Cu3Au-type Pt3Sn, (111) slab
functional: PET-MAD
non-dissociative H2S adsorption energy for structures optimised and evaluated with a machine-learning interatomic potential: -0.75 eV